Task: estimate the r2SCAN with a full core hole result for an O atom (of a hydroxyl; neighbours Ga at 1.85 Å (which has 4 O), Zn at 1.97 Å (4 O); H at 0.984 Å; 0.98 Å from the defect) at interstitial H (charge +1; as a hydroxyl; nearest metals Ga at 2.4 Å, Zn at 2.5 Å, Ga at 2.6 Å, Zn at 3.1 Å and Zn at 3.1 Å) in gallium zinc oxide (amorphous, 1 Ga per 1 Zn) (remark: such values missed their lab check; a learned potential made the glass; includes a lasting rearrangement of the glass).
Answer: shift of the onset of the O K-edge absorption (relative to the same atom without the defect) 1.14 eV and shift of the centroid of the O K-edge absorption (relative to the same atom without the defect) 0.94 eV

Q: What does r2SCAN give for a Zn atom (bonded to 4 O; 2.44 Å from the defect) at interstitial H (charge +1; as a hydroxyl; nearest metals Zn at 2.4 Å, In at 2.5 Å, Zn at 2.6 Å, Ga at 2.8 Å and Zn at 3.5 Å) in amorphous indium gallium zinc oxide with an atomic ratio of In:Ga:Zn = 1:3:2 (remark: not checked against measurements; a learned potential made the glass; without the cell's charged background, about 0.2 eV higher per unit of positive charge; with the core hole its sign may differ)?
A: The initial-state Zn 1s binding-energy shift (relative to its element's mean in the defect-free film) is 0.07 eV and the initial-state Zn 1s binding-energy shift (relative to the same atom without the defect) is 0.45 eV.